First-principles data

[r2SCAN+rVV10] La4SnTe3 (I4/mmm): volume-specific absorption cross-section σ_abs/V of a small sphere in H₂O (400–700 nm) = 18 μm²/μm³, volume-specific absorption cross-section σ_abs/V of a small sphere in H₂O (700–1350 nm) = 12 μm²/μm³
[DFT (r2SCAN)] AgCo2Se4 (Fd-3m): volume-specific absorption cross-section σ_abs/V of a small sphere in H₂O (400–700 nm) = 18 μm²/μm³, volume-specific absorption cross-section σ_abs/V of a small sphere in H₂O (700–1350 nm) = 5.9 μm²/μm³
[DFT (r2SCAN)] Ni5GaSi (P4/mmm): volume-specific absorption cross-section σ_abs/V of a small sphere in H₂O (400–700 nm) = 21 μm²/μm³, volume-specific absorption cross-section σ_abs/V of a small sphere in H₂O (700–1350 nm) = 3.3 μm²/μm³
[DFT (r2SCAN)] Ta3Nb4Au (Pmmm): volume-specific absorption cross-section σ_abs/V of a small sphere in H₂O (400–700 nm) = 15 μm²/μm³, volume-specific absorption cross-section σ_abs/V of a small sphere in H₂O (700–1350 nm) = 3.6 μm²/μm³
[r2SCAN+rVV10] CdBiSb (P-1): volume-specific absorption cross-section σ_abs/V of a small sphere in H₂O (400–700 nm) = 10 μm²/μm³, volume-specific absorption cross-section σ_abs/V of a small sphere in H₂O (700–1350 nm) = 2.9 μm²/μm³
[DFT (r2SCAN)] Ti2VRu3 (P4/mmm): volume-specific absorption cross-section σ_abs/V of a small sphere in H₂O (400–700 nm) = 6.4 μm²/μm³, volume-specific absorption cross-section σ_abs/V of a small sphere in H₂O (700–1350 nm) = 2.9 μm²/μm³
[DFT (r2SCAN)] Y2Ni2Zn (C2/c): volume-specific absorption cross-section σ_abs/V of a small sphere in H₂O (400–700 nm) = 17 μm²/μm³, volume-specific absorption cross-section σ_abs/V of a small sphere in H₂O (700–1350 nm) = 5.0 μm²/μm³
[DFT (r2SCAN)] Ag2AuSn4 (C2/m): volume-specific absorption cross-section σ_abs/V of a small sphere in H₂O (400–700 nm) = 12 μm²/μm³, volume-specific absorption cross-section σ_abs/V of a small sphere in H₂O (700–1350 nm) = 2.5 μm²/μm³
[r2SCAN+rVV10] GeI3Br4 (Amm2): volume-specific absorption cross-section σ_abs/V of a small sphere in H₂O (400–700 nm) = 5.9 μm²/μm³, volume-specific absorption cross-section σ_abs/V of a small sphere in H₂O (700–1350 nm) = 17 μm²/μm³
[DFT (r2SCAN)] AuAs4 (P2_1/c): volume-specific absorption cross-section σ_abs/V of a small sphere in H₂O (400–700 nm) = 11 μm²/μm³, volume-specific absorption cross-section σ_abs/V of a small sphere in H₂O (700–1350 nm) = 5.2 μm²/μm³
[DFT (r2SCAN)] LaPd2CuGa2 (Cmmm): volume-specific absorption cross-section σ_abs/V of a small sphere in H₂O (400–700 nm) = 23 μm²/μm³, volume-specific absorption cross-section σ_abs/V of a small sphere in H₂O (700–1350 nm) = 5.8 μm²/μm³
[DFT (r2SCAN)] Tm5In3 (P6_3/mcm): volume-specific absorption cross-section σ_abs/V of a small sphere in H₂O (400–700 nm) = 25 μm²/μm³, volume-specific absorption cross-section σ_abs/V of a small sphere in H₂O (700–1350 nm) = 6.0 μm²/μm³
[DFT (r2SCAN)] Mg2Ni2Zn (P4/mbm): volume-specific absorption cross-section σ_abs/V of a small sphere in H₂O (400–700 nm) = 17 μm²/μm³, volume-specific absorption cross-section σ_abs/V of a small sphere in H₂O (700–1350 nm) = 5.4 μm²/μm³
[DFT (r2SCAN)] PdIn8Sn2 (C2/m): volume-specific absorption cross-section σ_abs/V of a small sphere in H₂O (400–700 nm) = 7.1 μm²/μm³, volume-specific absorption cross-section σ_abs/V of a small sphere in H₂O (700–1350 nm) = 2.0 μm²/μm³
[DFT (r2SCAN)] Ca5Rh2Au (I4/mcm): volume-specific absorption cross-section σ_abs/V of a small sphere in H₂O (400–700 nm) = 24 μm²/μm³, volume-specific absorption cross-section σ_abs/V of a small sphere in H₂O (700–1350 nm) = 6.9 μm²/μm³
[DFT (r2SCAN)] Sc2CuAg (P4/mmm): volume-specific absorption cross-section σ_abs/V of a small sphere in H₂O (400–700 nm) = 27 μm²/μm³, volume-specific absorption cross-section σ_abs/V of a small sphere in H₂O (700–1350 nm) = 9.0 μm²/μm³
[DFT (r2SCAN)] Y2AgZnAs2O2 (P-4m2): volume-specific absorption cross-section σ_abs/V of a small sphere in H₂O (400–700 nm) = 2.7 μm²/μm³, volume-specific absorption cross-section σ_abs/V of a small sphere in H₂O (700–1350 nm) = 17 μm²/μm³
[DFT (r2SCAN)] BaPtIn (C2/m): volume-specific absorption cross-section σ_abs/V of a small sphere in H₂O (400–700 nm) = 26 μm²/μm³, volume-specific absorption cross-section σ_abs/V of a small sphere in H₂O (700–1350 nm) = 6.3 μm²/μm³
[r2SCAN+rVV10] Cs2Gd2Bi2S (I4/mmm): volume-specific absorption cross-section σ_abs/V of a small sphere in H₂O (400–700 nm) = 13 μm²/μm³, volume-specific absorption cross-section σ_abs/V of a small sphere in H₂O (700–1350 nm) = 3.6 μm²/μm³
[DFT (r2SCAN)] Ho2Rh3Ge5 (Ibam): volume-specific absorption cross-section σ_abs/V of a small sphere in H₂O (400–700 nm) = 14 μm²/μm³, volume-specific absorption cross-section σ_abs/V of a small sphere in H₂O (700–1350 nm) = 6.9 μm²/μm³
[DFT (r2SCAN)] La3RhAl3Ge2 (P-62m): volume-specific absorption cross-section σ_abs/V of a small sphere in H₂O (400–700 nm) = 11 μm²/μm³, volume-specific absorption cross-section σ_abs/V of a small sphere in H₂O (700–1350 nm) = 3.4 μm²/μm³
[DFT (r2SCAN)] Sr2Mg2Pd (C2/c): volume-specific absorption cross-section σ_abs/V of a small sphere in H₂O (400–700 nm) = 40 μm²/μm³, volume-specific absorption cross-section σ_abs/V of a small sphere in H₂O (700–1350 nm) = 5.1 μm²/μm³
[DFT (r2SCAN)] Ti6GeBi2 (P-62m): volume-specific absorption cross-section σ_abs/V of a small sphere in H₂O (400–700 nm) = 16 μm²/μm³, volume-specific absorption cross-section σ_abs/V of a small sphere in H₂O (700–1350 nm) = 4.1 μm²/μm³
[DFT (r2SCAN)] BaYAuSi3 (Fmmm): volume-specific absorption cross-section σ_abs/V of a small sphere in H₂O (400–700 nm) = 13 μm²/μm³, volume-specific absorption cross-section σ_abs/V of a small sphere in H₂O (700–1350 nm) = 5.1 μm²/μm³